First-principles data

## clean Cu(111), reaction SiH2(NEt2)2 → SiH(NEt2)2* + H* (SiH2(NEt2)2 = bis(diethylamino)silane) at a full inhibitor layer of butanethiol (bound by BuSH → C4H9S* + ½ H2; 6.1 per nm²), 1.48 nm² supercell, gas pressure 10 Pa
transition-state theory on r2SCAN+rVV10 results
remark: not checked against measurements; a surface atom is drawn up, over an unknown barrier; from a constrained structure, not a true saddle; its electronic state is in doubt; with estimated vibrations
log10(A / s⁻¹) for the reaction from the adsorbed state at 250 °C: 12.2
log10(k/s⁻¹) from the adsorbed state at 250 °C: -23.8

## bare Ru(0001), reaction TaCl5 → TaCl4* + Cl* at a full inhibitor layer of butanethiol (bound by BuSH → C4H9S* + ½ H2; 5.7 per nm²), 1.57 nm² cell, gas at 10 Pa
transition-state theory on r2SCAN+rVV10 results
remark: not checked against measurements; an unconfirmed saddle; the inhibitors move aside, over an unknown barrier; with estimated vibrations
log10(A / s⁻¹) for the reaction from the adsorbed state at 400 °C: 11.9
log10(k/s⁻¹) from the adsorbed state at 400 °C: 0.2

## bare W(110), reaction HfCp(OMe)3 → Hf(C5H5)(OMe)2* + OMe* (HfCp(OMe)3 = (cyclopentadienyl)trimethoxohafnium) at a full inhibitor layer of aniline (bound by aniline → C6H6N* + ½ H2; 2.7 per nm²), 1.48 nm² cell, gas at 10 Pa
transition-state theory on r2SCAN+rVV10 results
remark: not checked against measurements; from a constrained structure, not a true saddle; with estimated vibrations
log10(A / s⁻¹) for the reaction from the adsorbed state at 250 °C: 8.2
log10(k/s⁻¹) from the adsorbed state at 250 °C: -20.9

## hydroxylated monoclinic ZrO2(-111), with 4.5 bridging OH per nm², carrying the product of O-H* + Ru(EtCp)(dmpd) → O-Ru(EtCp)* + Hdmpd, reaction Ru(EtCp)* + H2 → RuH* + EtCpH, 1.33 nm² supercell, gas pressure 10 Pa
transition-state theory on r2SCAN+rVV10 results
remark: not checked against measurements; a barrierless path may exist; from a constrained structure, not a true saddle; includes a rearrangement of the surface; with estimated vibrations
log10(A / s⁻¹) for the reaction from the adsorbed state at 250 °C: 12.0
log10(k/s⁻¹) from the adsorbed state at 250 °C: 11.0

## clean Co(0001), reaction Mo(NtBu)2(NMe2)2 → C12H29MoN4* + H* (by C-H scission; Mo(NtBu)2(NMe2)2 = bis(tert-butylimido)bis(dimethylamido)molybdenum), 1.47 nm² supercell, gas pressure 10 Pa
transition-state theory on r2SCAN+rVV10 results
remark: this method missed its lab check on sticking probabilities; with estimated vibrations
log10(A / s⁻¹) for the reaction from the adsorbed state at 250 °C: 12.1
log10(k/s⁻¹) from the adsorbed state at 250 °C: 6.3

## amorphous Si3N4 with F and NH surface densities of 4.3 and 4.3 nm⁻², respectively, reaction F* + Hf(OtBu)4 → OtBu* + HfF(OtBu)3 (Hf(OtBu)4 = tetrakis(tert-butoxo)hafnium), 1.16 nm² supercell, gas pressure 10 Pa
transition-state theory on r2SCAN+rVV10 results
remark: this method missed its lab check on sticking probabilities; crowded by its periodic images; its edge-sharing tetrahedra may be unusually reactive; one patch of a glass that a learned potential made; the slab has a lower form; with estimated vibrations
log10(A / s⁻¹) for the reaction from the adsorbed state at 250 °C: 11.3
log10(k/s⁻¹) from the adsorbed state at 250 °C: -0.2

## amorphous MoO3 with 4.1 OH per nm² (a model of molybdenum's native oxide), reaction [C6H5N]H* + Ru(EtCp)2 → [C6H5N]Ru(EtCp)* + EtCpH (Ru(EtCp)2 = bis(ethylcyclopentadienyl)ruthenium) at a full inhibitor layer of aniline (bound by aniline + OH* → C6H6N* + H2O; 2.7 per nm²), less one molecule per cell,, 1.46 nm² cell, gas at 10 Pa
transition-state theory on r2SCAN+rVV10 results
remark: not checked against measurements; one patch of a glass that a learned potential made; with estimated vibrations
log10(A / s⁻¹) for the reaction from the adsorbed state at 250 °C: 13.0
log10(k/s⁻¹) from the adsorbed state at 250 °C: -8.7

## amorphous WO3 with 4.1 OH per nm² (a model of tungsten's native oxide), carrying the product of O-H* + Ru(dmbd)(CO)3 → O-Ru(CO)3(dmbd·H)*, reaction Ru(CO)3(dmbd·H)* + H2 → RuH(CO)3(dmbd·H)* + H* (with that H on an atom that held the fragment), 1.46 nm² supercell, gas pressure 10 Pa
transition-state theory on r2SCAN+rVV10 results
remark: not checked against measurements; an unconfirmed saddle; one patch of a glass that a learned potential made; with estimated vibrations
log10(A / s⁻¹) for the reaction from the adsorbed state at 250 °C: 12.1
log10(k/s⁻¹) from the adsorbed state at 250 °C: 0.0

## amorphous Al2O3 with 7.2 OH per nm², reaction Ru(dmpd)2 → Ru(dmpd)* + dmpd* (Ru(dmpd)2 = bis(2,4-dimethylpentadienyl)ruthenium), 2.22 nm² cell, gas at 10 Pa
transition-state theory on r2SCAN+rVV10 results
remark: this method missed its lab check on sticking probabilities; a higher saddle may lie on the way; an approximate top, which may be no true saddle; one patch of a glass that a learned potential made; other bonds change too; the slab has a lower form; with estimated vibrations
log10(A / s⁻¹) for the reaction from the adsorbed state at 250 °C: 13.2
log10(k/s⁻¹) from the adsorbed state at 250 °C: -13.8

## amorphous SiO2 with 4.1 OH per nm², reaction O-[C4H12NSi]* + Mo(NMe2)4 → O-Mo(NMe2)3* + [C4H12NSi]NMe2 (Mo(NMe2)4 = tetrakis(dimethylamido)molybdenum) at a full inhibitor layer of bis(dimethylamino)dimethylsilane (bound by SiMe2(NMe2)2 + H* → SiC4H12N* + C2H7N; 2.1 per nm²), less one molecule per cell,, 1.45 nm² cell, gas at 10 Pa
transition-state theory on r2SCAN+rVV10 results
remark: not checked against measurements; an unconfirmed saddle; one patch of a glass that a learned potential made; the reference layer relaxed to a lower form; the slab has a lower form; with estimated vibrations
log10(A / s⁻¹) for the reaction from the adsorbed state at 250 °C: 11.1
log10(k/s⁻¹) from the adsorbed state at 250 °C: -8.3

## clean TiN(100) surface, reaction CoCp2 → Co(C5H5)* + C5H5* (CoCp2 = bis(cyclopentadienyl)cobalt), 1.16 nm² supercell, gas pressure 10 Pa
transition-state theory on r2SCAN+rVV10 results
remark: this method missed its lab check on sticking probabilities; a higher saddle may lie on the way; a lower path may exist; a structure isn't fully relaxed
log10(A / s⁻¹) for the reaction from the adsorbed state at 250 °C: 12.7

## amorphous Si2N2O surface terminated with 1.7 NH2, 3.4 OH and 3.4 NH groups per nm², reaction N-H* + Mo(PhEt)2 → N-Mo(PhEt)(PhEt·H)* (Mo(PhEt)2 = bis(ethylbenzene)molybdenum), 1.18 nm² supercell, gas pressure 10 Pa
transition-state theory on r2SCAN+rVV10 results
remark: this method missed its lab check on sticking probabilities; a lower path may exist; crowded by its periodic images; its edge-sharing tetrahedra may be unusually reactive; one patch of a glass that a learned potential made; the slab has a lower form; with estimated vibrations
log10(A / s⁻¹) for the reaction from the adsorbed state at 250 °C: 12.0
log10(k/s⁻¹) from the adsorbed state at 250 °C: -9.1